Computed values

formula & case & functional & remark & result \\
\hline
gaseous GeO2⁻ & doublet, anion of: germanium dioxide & ωB97X-D3(BJ) & - & Ge partial atomic charge (Hirshfeld) 0.15 e; Hirshfeld partial charge on each oxygen atom -0.57 e; Ge Hirshfeld spin population 0.49; Hirshfeld spin population per O atom 0.25 \\
amorphous Ga2O3 (a-Ga2O3) & Ga atom (with a share of the trapped electrons; neighbours O at 1.87, 1.90 and 1.94 Å; nearest metal Ga at 2.39 Å; 4.55 Å from the defect) at interstitial H (charge -1; as a hydroxyl; nearest metals Ga at 2.5 Å, Ga at 2.5 Å, Ga at 2.8 Å, Ga at 3.0 Å and Ga at 3.0 Å) & r2SCAN & a learned potential made the glass; metals trap two of the electrons, and in HSE06 such forms are almost never as stable as charge +1; includes a lasting rearrangement of the glass & change in s-orbital occupation in the atomic sphere relative to the same atom in the defect-free structure 0.10 \\
amorphous HfO2 with 6.7 OH per nm² & reaction MoCl5 → MoCl4* + Cl* at a full inhibitor layer of acetic acid (bound by AcOH + OH* → C2H3O2* + H2O; 6.7 per nm²), 1.19 nm² cell, gas at 10 Pa & transition-state theory on optB88-vdW//r²SCAN+rVV10 & not checked against measurements; from a constrained structure, not a true saddle; one patch of a glass that a learned potential made; the final products' energy is unknown; with estimated vibrations & log10 of the net rate per site in s⁻¹ at 250 °C, ignoring competing reactions -37.4; log10 of the net rate per site in s⁻¹ at 400 °C, ignoring competing reactions -29.5; log10 of the net rate per site in s⁻¹ at 550 °C, ignoring competing reactions -24.5 \\
GaN (P63mc) with Sn on 2.08% of the Ga sites (9.2×10²⁰ cm⁻³) & periodic array of neutral dopants, at the undoped r2SCAN lattice, no spin-orbit coupling & TASK on r²SCAN geometries & not checked against measurements & E_V(doped) − E_V(undoped) with the host cores aligned -0.036 eV; valence-band-edge spectral weight after doping 99 %; Sn character at the top of the valence band 0.2 %; change in CBM energy due to doping, with the host atom cores as reference -0.166 eV; spectral weight retained by the conduction band edge 97 %; Sn share of the CB edge 3.3 % \\